Simulation summary

PdZrTe2 in P3m1 by r²SCAN with spin–orbit coupling → spin-splitting energy ΔE (VB) 0.00 meV, valence-band spin-splitting coefficient α 0.08 eV Å, magnitude of the conduction-band spin splitting 11 meV, linear spin-splitting coefficient of the conduction band 0.28 eV Å
Na<sub>4</sub>Ge<sub>2</sub>Se<sub>5</sub> in #2 by r²SCAN with spin–orbit coupling → spin-splitting energy ΔE (VB) 0.00 meV, valence-band spin-splitting coefficient α 0.00 eV Å, magnitude of the conduction-band spin splitting 0.00 meV, linear spin-splitting coefficient of the conduction band 0.00 eV Å
Cs6MgCl8 in Fm-3m by r²SCAN with spin–orbit coupling → spin-splitting energy ΔE (VB) 0.00 meV, valence-band spin-splitting coefficient α 0.00 eV Å, magnitude of the conduction-band spin splitting 0.00 meV, linear spin-splitting coefficient of the conduction band 0.00 eV Å
BiO(NO<sub>3</sub>) in #54 by r²SCAN with spin–orbit coupling → spin-splitting energy ΔE (VB) 0.00 meV, valence-band spin-splitting coefficient α 0.00 eV Å, magnitude of the conduction-band spin splitting 0.00 meV, linear spin-splitting coefficient of the conduction band 0.00 eV Å
potassium cerium scandium selenide (K<sub>2</sub>CeSc<sub>2</sub>Se<sub>6</sub>) in #12 by r²SCAN with spin–orbit coupling → spin-splitting energy ΔE (VB) 0.00 meV, valence-band spin-splitting coefficient α 0.00 eV Å, magnitude of the conduction-band spin splitting 0.00 meV, linear spin-splitting coefficient of the conduction band 0.00 eV Å
CsInGa2Cl8 in P-3 by r²SCAN with spin–orbit coupling → spin-splitting energy ΔE (VB) 0.00 meV, valence-band spin-splitting coefficient α 0.00 eV Å, magnitude of the conduction-band spin splitting 0.00 meV, linear spin-splitting coefficient of the conduction band 0.00 eV Å
strontium bismuth gallium oxide (Sr<sub>6</sub>Bi<sub>2</sub>Ga<sub>12</sub>O<sub>27</sub>) in #146 by r²SCAN with spin–orbit coupling → spin-splitting energy ΔE (VB) 0.00 meV, magnitude of the conduction-band spin splitting 28 meV, linear spin-splitting coefficient of the conduction band 0.17 eV Å
cesium lead thorium sulfide (Cs<sub>2</sub>PbThS<sub>4</sub>) in #10 by r²SCAN with spin–orbit coupling → spin-splitting energy ΔE (VB) 0.00 meV, valence-band spin-splitting coefficient α 0.00 eV Å, magnitude of the conduction-band spin splitting 0.00 meV, linear spin-splitting coefficient of the conduction band 0.00 eV Å
strontium lead fluoride (SrPb<sub>3</sub>F<sub>8</sub>) in #139 by r²SCAN with spin–orbit coupling → spin-splitting energy ΔE (VB) 0.00 meV, valence-band spin-splitting coefficient α 0.00 eV Å, magnitude of the conduction-band spin splitting 0.00 meV, linear spin-splitting coefficient of the conduction band 0.00 eV Å
lithium barium rhenium nitride (Li<sub>3</sub>BaReN<sub>3</sub>) in #148 by r²SCAN with spin–orbit coupling → spin-splitting energy ΔE (VB) 0.00 meV, valence-band spin-splitting coefficient α 0.00 eV Å, magnitude of the conduction-band spin splitting 0.00 meV, linear spin-splitting coefficient of the conduction band 0.00 eV Å
C<sub>9</sub>H<sub>8</sub>INO<sub>2</sub>S in #2 by r²SCAN with spin–orbit coupling → spin-splitting energy ΔE (VB) 0.00 meV, valence-band spin-splitting coefficient α 0.00 eV Å, magnitude of the conduction-band spin splitting 0.00 meV, linear spin-splitting coefficient of the conduction band 0.00 eV Å
Fr2RbH3 in I4/mmm by r²SCAN with spin–orbit coupling → spin-splitting energy ΔE (VB) 0.00 meV, valence-band spin-splitting coefficient α 0.00 eV Å, magnitude of the conduction-band spin splitting 0.00 meV, linear spin-splitting coefficient of the conduction band 0.00 eV Å
PbAl2Si2O8 in C2/c by r²SCAN with spin–orbit coupling → spin-splitting energy ΔE (VB) 0.00 meV, valence-band spin-splitting coefficient α 0.00 eV Å, magnitude of the conduction-band spin splitting 0.00 meV, linear spin-splitting coefficient of the conduction band 0.00 eV Å
BaPt2S3 in P41212 by r²SCAN with spin–orbit coupling → spin-splitting energy ΔE (VB) 5 meV, magnitude of the conduction-band spin splitting 5 meV, linear spin-splitting coefficient of the conduction band 0.12 eV Å
Aurivillius-phase BaBi<sub>2</sub>Nb<sub>2</sub>O<sub>9</sub> by r²SCAN with spin–orbit coupling → spin-splitting energy ΔE (VB) 0.00 meV, valence-band spin-splitting coefficient α 0.00 eV Å, magnitude of the conduction-band spin splitting 0.00 meV, linear spin-splitting coefficient of the conduction band 0.00 eV Å
magnesium cadmium bromide (Mg<sub>2</sub>CdBr<sub>6</sub>) in #162 by r²SCAN with spin–orbit coupling → spin-splitting energy ΔE (VB) 0.00 meV, valence-band spin-splitting coefficient α 0.00 eV Å, magnitude of the conduction-band spin splitting 0.00 meV, linear spin-splitting coefficient of the conduction band 0.00 eV Å
Nb<sub>3</sub>TeICl<sub>6</sub> in #156 by r²SCAN with spin–orbit coupling → spin-splitting energy ΔE (VB) 7 meV, valence-band spin-splitting coefficient α 0.08 eV Å, magnitude of the conduction-band spin splitting 0.00 meV
francium sodium chloride (Fr<sub>3</sub>NaCl<sub>4</sub>) in #38 by r²SCAN with spin–orbit coupling → spin-splitting energy ΔE (VB) 27 meV, valence-band spin-splitting coefficient α 0.11 eV Å, magnitude of the conduction-band spin splitting 0.00 meV, linear spin-splitting coefficient of the conduction band 0.06 eV Å
Ba(OH)Br in P63mc by r²SCAN with spin–orbit coupling → spin-splitting energy ΔE (VB) 0.00 meV, magnitude of the conduction-band spin splitting 0.00 meV
La2PN in P2/c by r²SCAN with spin–orbit coupling → spin-splitting energy ΔE (VB) 0.00 meV, valence-band spin-splitting coefficient α 0.00 eV Å, magnitude of the conduction-band spin splitting 0.00 meV, linear spin-splitting coefficient of the conduction band 0.00 eV Å
rubidium lithium thallium fluoride (RbLiTlF<sub>5</sub>) in #15 by r²SCAN with spin–orbit coupling → spin-splitting energy ΔE (VB) 0.00 meV, valence-band spin-splitting coefficient α 0.00 eV Å, magnitude of the conduction-band spin splitting 0.00 meV, linear spin-splitting coefficient of the conduction band 0.00 eV Å
Li<sub>3</sub>(NH)(NH<sub>2</sub>) in #6 by r²SCAN with spin–orbit coupling → spin-splitting energy ΔE (VB) 0.00 meV, magnitude of the conduction-band spin splitting 0.00 meV
ordered Mg<sub>0.5</sub>Cd<sub>2.5</sub>PCl<sub>3</sub> in #164 by r²SCAN with spin–orbit coupling → spin-splitting energy ΔE (VB) 0.00 meV, valence-band spin-splitting coefficient α 0.00 eV Å, magnitude of the conduction-band spin splitting 0.00 meV, linear spin-splitting coefficient of the conduction band 0.00 eV Å
silver hafnium fluoride (Ag<sub>2</sub>HfF<sub>6</sub>) in #189 by r²SCAN with spin–orbit coupling → spin-splitting energy ΔE (VB) 0.00 meV, magnitude of the conduction-band spin splitting 0.00 meV